zinc-blende GaP (space group F-43m), F on P's site, neutral, F relaxed off the site, like an interstitial beside a vacancy, 1e20 defects/cm³; PBEsol (partly with r2SCAN force constants) + T-matrix and Boltzmann transport (remark: the same calculation in r2SCAN missed its lab check; rough, as an atom is too loosely held to be harmonic); average defect scattering rate of 0.5 THz phonons from mass contrast alone 0.00032 ns⁻¹; average defect scattering rate of 1 THz phonons from mass contrast alone 0.0055 ns⁻¹; average defect scattering rate of 1.5 THz phonons from mass contrast alone 0.033 ns⁻¹; average defect scattering rate of 2 THz phonons from mass contrast alone 0.15 ns⁻¹; average defect scattering rate of 3 THz phonons from mass contrast alone 1.4 ns⁻¹
amorphous InGaZnO4 of low density (4.75 g/cm³), Ga atom (bonded to 4 O; 3.26 Å from the defect) at an O vacancy holding one H (charge -1; as H on metal; the missing O was bonded to 2 In and 1 Ga; nearest metals Ga at 1.6 Å, In at 2.3 Å, Ga at 3.3 Å, In at 3.6 Å and In at 3.7 Å); r²SCAN (remark: not checked against measurements; a learned potential made the glass; metals trap two of the electrons, and in HSE06 such forms are almost never as stable as charge +1; without the cell's charged background, about 0.2 eV higher per unit of positive charge; with the core hole its sign may differ); Ga 1s BE shift (initial state only) vs. mean Ga BE of the defect-free film -0.40 eV; ΔE_B(Ga 1s, initial state) with respect to the same site in the defect-free cell -0.22 eV
electron-impact cracking of H2CN gas to CH2⁺ + N + 2e⁻, parent molecule: methaniminyl radical; r2SCAN-D4//ωB97X-D3(BJ) (remark: not checked against measurements); minimum energy thermochemically required for the reaction at 0 K 16.84 eV
ZrO2:Sc (6.25 cat%) in the monoclinic P21/c phase with compensating V_O on 1.56% of sites, epitaxial constraint: polar phase (111), biaxial strain +1%, orientation of lowest energy for this phase, 1 SQS, Zr30Sc2O63; r2SCAN+rVV10 (remark: not checked against measurements); min(a_pc, b_pc, c_pc) 4.959 Å; intermediate edge length of the pseudocubic cell 5.103 Å; maximum pseudocubic lattice parameter 5.316 Å
bixbyite diindium trioxide, Cl atom occupying an O lattice site (ClO); r²SCAN; Bader charge of the Cl atom in charge state +1 -0.64 e
freestanding (-111)-oriented monoclinic ZrO2 (P21/c) thin film with a thickness of 8 cation layers, adsorbate-free; PBEsol on r2SCAN+rVV10 geometries (remark: not checked against measurements); surface energy γ (mean of both faces) 1.08 J m-2; energy with respect to the bulk monoclinic (P21/c) phase 187.0 meV per cation; magnitude of the vacuum-level step across the film 0.00 eV
a-In-Zn-O (cation ratio In:Zn = 1:1), O atom (bonded to 1 In and 2 Zn at 1.92 to 2.05 Å), defect-free, melt-quenched sample 2; r2SCAN with semicore states (remark: such values missed their lab check; a learned potential made the glass); nuclear quadrupole coupling constant C_Q of ¹⁷O 5.75 MHz
gaseous IrI4, name: iridium tetraiodide; binary-encounter-Bethe (BEB) theory on Hartree-Fock orbitals with an ωB97M-V threshold (remark: not checked against measurements; its ionization threshold is unsure; Hartree-Fock's electronic state may differ from DFT's); Maxwell-averaged electron ionisation rate coefficient ⟨σv⟩ at T_e = 2 eV 1.2e-15 m³/s; Maxwell-averaged electron ionisation rate coefficient ⟨σv⟩ at T_e = 3 eV 8.4e-15 m³/s; Maxwell-averaged electron ionisation rate coefficient ⟨σv⟩ at T_e = 5 eV 4.8e-14 m³/s; Maxwell-averaged electron ionisation rate coefficient ⟨σv⟩ at T_e = 10 eV 2.1e-13 m³/s
silicon (100) surface in the 2×1 reconstruction with one hydrogen atom bonded to each dimer atom, C atom (in C5H5Co; bonded to H, 2 C and Co; one of 5 alike) of the adsorbed product of the step Si-H* + CoCp2 → Si-Co(C5H5)* + CpH, adsorbed at an areal density of 0.85/nm²; HSE06 ΔSCF on r2SCAN+rVV10 geometries (remark: not checked against measurements; the product may have lower forms; less sure, as electrons probably drifted into a level that the hole pulls down); C 1s core-level shift with respect to C bound to 4 H atoms in gaseous CH4 -1.47 eV
bare Co(0001) substrate, ordered monolayer of the carboxylic acid C13H26O2 (R-COOH → RCOO* + ½ H2, R = dodecyl); optB88-vdW on rev-vdW-DF2 geometries (remark: this kind of calculation missed its lab check); most favourable monolayer density in terms of energy per molecule (of 3.81, 4.76 and 5.44) 4.76 molecules/nm²
Ru(0001) surface covered by disordered RuO2 with 3.8 OH/nm² (Ru native-oxide model), reaction Ru(tmm)(CO)3 → C7H5O3Ru* + H* (by C-H scission; Ru(tmm)(CO)3 = tricarbonyl(trimethylenemethane)ruthenium), 1.57 nm² supercell; rev-vdW-DF2//r2SCAN+rVV10 (remark: not checked against measurements; its electronic state is in doubt; one patch of a glass that a learned potential made); adsorbed-product state energy with respect to the isolated reactants 0.12 eV
Dy-substituted anatase TiO2 with 2 Dy on the Ti sublattice and 1 vacancy on the O sublattice per 16 f.u., lowest arrangement found, stress-free, space group Pm, the ideal anatase cell's axes a ≤ b, single domain at 0 K and fixed strain; LDA (remark: the same calculation in r2SCAN+rVV10 missed its lab check; the anatase cell is probably only metastable; a very soft mode makes the permittivity uncertain along one axis; functionals disagree on whether it's polar; the cell is polar, so this may be a frozen ferroelectric's response); lowest principal static dielectric constant 22.3; intermediate principal component of the diagonalized static dielectric tensor 43.7; static relative permittivity ε_r (maximum principal value) 131
amorphous 5:1:6 indium-gallium-zinc oxide, O atom (bonded to 2 In, 1 Ga and 1 Zn; 3.22 Å from the defect) at interstitial H (charge -1; as H on metal; nearest metals In at 1.9 Å, Zn at 1.9 Å, Zn at 3.0 Å, In at 3.1 Å and In at 3.3 Å); LAK on r2SCAN geometries (remark: such values missed their lab check; a learned potential made the glass; usually not the lowest form at this charge); nuclear quadrupole coupling constant C_Q of ¹⁷O -2.94 MHz
the gas-phase reaction [ZnMeCl]2 → 2 ZnMeCl; a collision-limit estimate on ωB97M-V//PBE0-D3(BJ) (remark: not checked against measurements); maximum possible log10 k∞ at 200 °C, k∞ in s⁻¹ 8.7; maximum possible log10 k∞ at 300 °C, k∞ in s⁻¹ 10.0; maximum possible log10 k∞ at 400 °C, k∞ in s⁻¹ 10.9
dissociative ionization of gaseous GeHF2Cl into GeF2Cl + H⁺ + 2 e⁻ by electron impact; CCSD(T)//ωB97X-D3(BJ) (remark: not checked against measurements); minimum energy thermochemically required for the reaction at 0 K 17.20 eV
gaseous Si(OH)(OSiH3)2(OCH2CH3); ωB97X-D3(BJ); permanent dipole moment 1.54 D